{"formula": "cotunnite-type ZrO2", "sg": "Pnma", "xc": "DFT (r2SCAN)", "energy released on reaction with ice [eV per molecule]": 0.00}